Computed values

Within HSE06, a (112̄0)-oriented rhombohedral AlGa₃P₂Sb₂ surface (R3m, rhombohedral) (10.2 Å thin film) is found to have an E_vac − E_VBM of 5.20 eV.

The (100) surface of CsLiCdTe2 (I-4m2) (11.5 Å film) was studied in HSE06, where its E_vac − E_VBM equals 4.91 eV.

Within r²SCAN, the (010) surface of GdO2 (C2/m) (3.9 Å film) is found to have an E_vac − E_VBM of 4.82 eV.

a (100)-oriented orthorhombic hafnium nickel germanide Hf₃NiGe₂ surface (Pnma, orthorhombic) (5.3 Å thin film) was studied in HSE06, where its E_vac − E_VBM equals 4.38 eV.